Calculated properties

PBE+U run on Na₂ZnFeF₇ (Ima2, orthorhombic) finished: average volume per atom = 13 Å³ per atom
PBEsol run on PbSe2O5 (P21/c), -0.5% uniaxial strain along [010] (remark: doubtful) finished: electron band mass = 1.95 m0
PBEsol run on BeMnSeS (Pmm2, orthorhombic) (remark: not the ground state) finished: average volume per atom = 19 Å³ per atom
PBEsol run on ZrNb2WN4 (Cm) finished: calculated Eg = 0.0 eV